First-principles data

1. amorphous InGaZnO$_{4}$ with a low mass density of 5.24 g cm⁻³, In atom (bonded to 4 O; to 5 O without the defect; 2.10 Å from the defect) at an O vacancy holding one H (charge +1; as H on metal; the missing O was bonded to 1 In, 1 Ga and 1 Zn; nearest metals In at 2.1 Å, Zn at 2.4 Å, Ga at 3.3 Å, In at 3.5 Å and Zn at 3.7 Å): LAK on r2SCAN geometries (remark: such values missed their lab check, which had only other elements; a learned potential made the glass; includes a lasting rearrangement of the glass) quadrupole coupling constant C_Q of ¹¹⁵In -252 MHz